First-principles data

monoclinic hafnium(IV) oxide, tantalum interstitial, net charge +3 e by r2SCAN meta-GGA (remark: such values missed their lab check; the ground state's spin is unsure) → initial-state O 1s binding-energy shift from the perfect crystal (one atom 2.0 Å from the defect's centre, the lower in value of 2 sorts there) 1.16 eV, initial-state O 1s binding-energy shift from the perfect crystal (one atom 2.0 Å from the defect's centre, the higher in value of 2 sorts there) 1.61 eV, initial-state O 1s binding-energy shift from the perfect crystal (one atom 2.1 Å from the defect's centre, the 3rd highest in value of 3 sorts there) 1.06 eV, initial-state O 1s binding-energy shift from the perfect crystal (one atom 2.1 Å from the defect's centre, the 2nd highest in value of 3 sorts there) 1.33 eV, initial-state O 1s binding-energy shift from the perfect crystal (one atom 2.1 Å from the defect's centre, the highest in value of 3 sorts there) 1.40 eV, initial-state O 1s binding-energy shift from the perfect crystal (one atom 2.3 Å from the defect's centre) 0.98 eV
monoclinic zirconium(IV) oxide, rhodium at the zirconium position, net charge -3 e by r2SCAN meta-GGA (remark: such values missed their lab check) → initial-state O 1s binding-energy shift from the perfect crystal (mean over 2 atoms 2.0 Å from the defect's centre) -0.43 eV, initial-state O 1s binding-energy shift from the perfect crystal (one atom 2.1 Å from the defect's centre, the lower in value of 2 sorts there) -0.51 eV, initial-state O 1s binding-energy shift from the perfect crystal (one atom 2.1 Å from the defect's centre, the higher in value of 2 sorts there) -0.30 eV, initial-state O 1s binding-energy shift from the perfect crystal (mean over 2 atoms 3.1 Å from the defect's centre, the lower in value of 2 sorts there) -0.95 eV, initial-state O 1s binding-energy shift from the perfect crystal (one atom 3.1 Å from the defect's centre, the higher in value of 2 sorts there) -0.50 eV, initial-state O 1s binding-energy shift from the perfect crystal (one atom 3.2 Å from the defect's centre, the lower in value of 2 sorts there) -1.16 eV